Calculated properties

- ordered Zr0.5Ti0.5Si2 in F222, +2.4% biaxial (001) strain at constant perpendicular cell length: DFT (LDA) (remark: doubtful) energy relative to the unstrained structure 17.73 meV atom⁻¹
- tetrataenite (NiFe), +1.5% biaxial (001) strain at constant perpendicular cell length: PET-OMat-S (machine-learned potential) energy relative to the unstrained structure 5.347 meV atom⁻¹, mean in-plane stress (negative in compression) 4.955 GPa
- ordered In0.75Al0.25Sb0.5As0.5 in C2, (100)-plane biaxial strain: -1.6%: MACE-MPA-0+D3(BJ) (machine-learned potential) energy relative to the unstrained structure 2.598 meV atom⁻¹, mean in-plane stress (negative in compression) -0.881 GPa
- high quartz (silica), uniaxial [1-100] strain of +4.5%: BKS (force field) energy relative to the unstrained structure 11.94 meV atom⁻¹, applied uniaxial stress (σ > 0 for tension) 6.400 GPa
- MgZn2HgSe4 in Pmm2, +1% biaxial strain in the (001) plane: MACE-MPA-0 (machine-learned potential) energy relative to the unstrained structure 0.793 meV atom⁻¹, mean in-plane stress (negative in compression) 0.480 GPa
- Fe9Co5Ni2 in P4/mmm, uniaxial [100] strain of -2.4%: MEAM (force field) energy relative to the unstrained structure 1.389 meV atom⁻¹, applied uniaxial stress (σ > 0 for tension) -1.656 GPa
- ordered Ge0.75Si0.25O2 in P2, uniaxial [100] strain of +3%: DFT-PBE energy relative to the unstrained structure 7.320 meV atom⁻¹, applied uniaxial stress (σ > 0 for tension) 8.919 GPa
- h-boron nitride in P63/mmc, (0001)-plane biaxial strain: -1%: DFT (LDA) energy relative to the unstrained structure 7.120 meV atom⁻¹, mean in-plane stress (negative in compression) -12.24 GPa
- NbWS2Se2, nanosheet, -0.75% in-plane biaxial strain: PET-OMat-S (machine-learned potential) energy relative to the unstrained structure 1.326 meV atom⁻¹, mean in-plane 2D stress (positive = tensile) -0.899 N/m
- AgPb4O4Cl in P4/n, (001)-plane biaxial strain: -0.75%: rev-vdW-DF2 energy relative to the unstrained structure 0.633 meV atom⁻¹, mean in-plane stress (negative in compression) -0.438 GPa
- Zr3GeO8 in Immm, uniaxially strained by +2% along [010], zero transverse strain: PET-MAD-S 1.6 (machine-learned potential) energy relative to the unstrained structure 6.104 meV atom⁻¹, applied uniaxial stress (σ > 0 for tension) 8.023 GPa
- ordered In1.5Al0.5O3 in R3, (0001)-plane biaxial strain: -1.6%: DFT-PBEsol energy relative to the unstrained structure 7.333 meV atom⁻¹, mean in-plane stress (negative in compression) -6.174 GPa
- NiZnSn2 in P-3m1, (0001)-plane biaxial strain: -1%: SevenNet-l3i5 (machine-learned potential) energy relative to the unstrained structure 1.345 meV atom⁻¹, mean in-plane stress (negative in compression) -1.087 GPa
- Ag2TeO3 (silver tellurite) in C2/m, uniaxial [100] strain of -2%: DFT-PBE energy relative to the unstrained structure 0.280 meV atom⁻¹, applied uniaxial stress (σ > 0 for tension) -0.198 GPa
- Ti8N5 in P-4m2, (100)-plane biaxial strain: -1.5%: GFN1-xTB (tight binding) energy relative to the unstrained structure 3.090 meV atom⁻¹, mean in-plane stress (negative in compression) -3.367 GPa
- Li2GeTeO6 in R3, (0001)-plane biaxial strain: +2%: PET-OMat-S (machine-learned potential) energy relative to the unstrained structure 6.343 meV atom⁻¹, mean in-plane stress (negative in compression) 5.056 GPa
- zinc-blende boron phosphide in F-43m, (001)-plane biaxial strain: +3%: DFT-PBEsol energy relative to the unstrained structure 23.54 meV atom⁻¹, mean in-plane stress (negative in compression) 10.51 GPa
- TiSiC2 in P63mc, -1.5% uniaxial strain along [0001]: PET-OMat-S (machine-learned potential) energy relative to the unstrained structure 2.469 meV atom⁻¹, applied uniaxial stress (σ > 0 for tension) -4.488 GPa
- Fe4Co in Fmmm, uniaxially strained by +3% along [100], zero transverse strain: PET-OMat-S (machine-learned potential) energy relative to the unstrained structure 6.712 meV atom⁻¹, applied uniaxial stress (σ > 0 for tension) 6.165 GPa
- WMoCuAl5 in P4/mmm, (001)-plane biaxial strain: +0.8%: PW91 energy relative to the unstrained structure 2.065 meV atom⁻¹, mean in-plane stress (negative in compression) 2.755 GPa
- ordered Ge0.25Si0.75 in R3m, (0001)-plane biaxial strain: +1.5%: Tersoff (force field) energy relative to the unstrained structure 5.878 meV atom⁻¹, mean in-plane stress (negative in compression) 2.982 GPa
- ScCu2InO4 in C2/m, -4.5% biaxial strain in the (010) plane: DFT (LDA) energy relative to the unstrained structure 53.39 meV atom⁻¹, mean in-plane stress (negative in compression) -15.02 GPa
- 2H-Si0.5Ge0.5, +4.5% biaxial (0001) strain at constant perpendicular cell length: PET-OMAD-S (machine-learned potential) energy relative to the unstrained structure 45.75 meV atom⁻¹, mean in-plane stress (negative in compression) 6.926 GPa
- Hf5Zr2C7 in C2/m, (100)-plane biaxial strain: -1%: PET-OMAD-S (machine-learned potential) energy relative to the unstrained structure 3.435 meV atom⁻¹, mean in-plane stress (negative in compression) -4.551 GPa